{"formula": "L12 Al3U(111) surface", "case": "4.9 Å thick", "xc": "PET-OMat-S (machine-learned potential)", "remark": "not the ground state", "surface energy σ [J/m²]": 1.34}
{"formula": "Ni4Si4Ti3", "sg": "#12", "case": "Hf at the Ti position (Hf_Ti) (6-fold site), 1 of 9 replaced", "xc": "MACE-MPA-0 (machine-learned potential)", "energy of substitution [eV]": -0.54}
{"formula": "AlBaZn2", "sg": "#160", "case": "neutral missing Ba atom (V_Ba), 32-atom cell, μ_i = μ_i(pure element)", "xc": "r2SCAN meta-GGA", "E_f [eV]": 2.06}
{"formula": "Cl6RbRu", "sg": "#166", "xc": "evGW0@r2SCAN", "calculated widest DOS gap near the Fermi level E_F [eV]": 3.109, "calculated gap between the highest occupied and lowest unoccupied levels [eV]": 3.109}
{"formula": "Ag2GeHgS4", "sg": "#121", "case": "P at the S position (P_S), 1 of 16 replaced", "xc": "DFT-LDA", "remark": "doubtful: it includes the strain energy of another functional's geometry", "energy of substitution [eV]": 1.22}
{"formula": "GeIn2MgO6", "sg": "#146", "case": "neutral missing Mg atom (V_Mg), 40-atom supercell", "xc": "evGW@r2SCAN", "calculated widest DOS gap near the Fermi level E_F [eV]": 2.170}
{"formula": "BaGaPd", "sg": "#194", "xc": "vdW-DF2", "heat of formation [eV atom⁻¹]": -0.74}
{"formula": "HfMnRhTi", "case": "(110)-oriented film, thickness of about 9 Å, with substitution of the outermost Mn by Cu", "xc": "GGA-PBEsol", "avg. NN distance r_NN [Å]": 2.584, "thickness between the outermost atoms [Å]": 6.836, "minimum distance d_min from a substitution site to any atom in the rest of the slab [Å]": 2.549}
{"formula": "AsGeRu2Sr", "sg": "#107", "xc": "HSE06 hybrid DFT", "electronic density of states near the Fermi level (within about 0.2 eV) [states/eV per atom]": 0.392}
{"formula": "Ba2BrInO3(100) surface", "sg": "#129", "case": "6.4 Å thick", "xc": "r2SCAN meta-GGA", "surface energy σ [J/m²]": 0.78}
{"formula": "Co2GePt2Si", "sg": "#99", "xc": "GGA-PBEsol", "incompressibility [GPa]": 228}
{"formula": "Mg3CuO4", "sg": "Pm-3m", "xc": "GGA-PBEsol", "heat of formation [eV atom⁻¹]": -2.27}
{"formula": "Li2O4W(IV)", "case": "(001) facet, 12.5 Å thick", "xc": "r2SCAN+D3(BJ)", "CBM depth below vacuum [eV]": 3.19}
{"formula": "lithium niobite (LiNbO2)", "case": "Mn at the Li position (Mn_Li), 25% Mn-doped", "xc": "r2SCANh", "total spin magnetic moment of the cell [μB]": 4, "maximum spin magnetic moment on a single atom [μB]": 3.727}
{"formula": "A15 Nb3Ge", "sg": "Pm-3n", "case": "Mg substituting for Nb, 16.7% Mg", "xc": "PBEsol+DMFT", "largest long-lived d-shell local moment in the paramagnetic state [μB]": 0.127, "maximum short-time (τ = 0) d-shell moment [μB]": 1.775}
{"formula": "Ag4AlAu4", "sg": "#8", "xc": "EAM (force field)", "cell volume per atom [A^3/atom]": 16.8}
{"formula": "Cl2Cs2F4Rh(100) surface", "sg": "#139", "case": "10.4 Å thick", "xc": "HSE06 hybrid DFT", "avg. NN distance r_NN [Å]": 2.302, "vertical distance between the film's topmost and bottommost nuclei [Å]": 9.520, "minimum atomic pair distance r_min [Å]": 1.887}
{"formula": "Sb2Te5", "sg": "#12", "case": "2D sheet, 2L", "xc": "optB86b-vdW", "CBM depth below vacuum [eV]": 4.55}
{"formula": "BaO3Pd(100) surface", "sg": "#12", "case": "19.5 Å thick", "xc": "HSE06 hybrid DFT", "ionisation energy [eV]": 4.92}
{"formula": "AgPd3Zn(001) surface", "sg": "#12", "case": "14.1 Å thick", "xc": "r2SCAN meta-GGA", "work function [eV]": 4.38}
{"formula": "InGa7P2As6", "sg": "Cmm2", "case": "Sb substituting for As (site 3 of 3), 1 in 12", "xc": "HSE06 hybrid DFT", "calculated widest DOS gap near the Fermi level E_F [eV]": 1.279, "calculated gap between the highest occupied and lowest unoccupied levels [eV]": 1.279}
{"formula": "Co2Sn3Y3(010) surface", "sg": "#12", "case": "6.5 Å thick", "xc": "r2SCAN meta-GGA", "surface energy σ [J/m²]": 1.53}
{"formula": "La2Ni2GeSi", "sg": "P4mm", "case": "neutral Ni-on-Ge antisite, 24-atom cell", "xc": "GGA-PBEsol", "electronic density of states near the Fermi level (within about 0.4 eV) [states/eV per atom]": 0.837}
{"formula": "Co3Ni", "sg": "#59", "xc": "TM", "electronic density of states near the Fermi level (within about 0.2 eV) [states/eV per atom]": 0.630, "spin polarisation of the electronic states near the Fermi level [%]": -54.00, "maximum spin magnetic moment on a single atom [μB]": 1.727}
{"formula": "Al2AsGa2Sb3", "sg": "#8", "xc": "HISS+SOC", "calculated widest DOS gap near the Fermi level E_F [eV]": 0.321, "calculated gap between the highest occupied and lowest unoccupied levels [eV]": 0.321}
{"formula": "CrFeIr2", "sg": "#25", "case": "Mn at the Cr position (Mn_Cr), 1 of 8 replaced", "xc": "SevenNet-0 (machine-learned potential)", "energy of substitution [eV]": 0.03}
{"formula": "Al4Ni2TiZn", "sg": "#139", "case": "Mo at the Ti position (Mo_Ti), 1 of 4 replaced", "xc": "HSE06 hybrid DFT", "energy of substitution [eV]": 0.16}
{"formula": "Ag2CuSn", "sg": "Pmmn", "case": "(100) surface, 4.6 Å film", "xc": "r2SCAN meta-GGA", "surface energy σ [J/m²]": 0.75}
{"formula": "Zn2InSb2", "sg": "P-3m1", "case": "(11-20) surface, 6.5 Å film", "xc": "r2SCAN meta-GGA", "electronic density of states near the Fermi level (within about 0.2 eV) [states/eV per atom]": 0.349}
{"formula": "Cd6MgSe8Zn", "sg": "#111", "case": "Te at the Se position (Te_Se) (next to 3 Cd and 1 Mg), 1 of 16 replaced", "xc": "HSE06 hybrid DFT", "calculated widest DOS gap near the Fermi level E_F [eV]": 1.729, "calculated gap between the highest occupied and lowest unoccupied levels [eV]": 1.729}
{"formula": "BaCoSi2(100) surface", "sg": "#59", "case": "3.9 Å thick", "xc": "GGA-PBEsol", "surface energy σ [J/m²]": 1.22}
{"formula": "Pd5Rh(010) surface", "sg": "#65", "case": "11.6 Å thick", "xc": "optB88-vdW", "electronic density of states near the Fermi level (within about 0.2 eV) [states/eV per atom]": 2.046}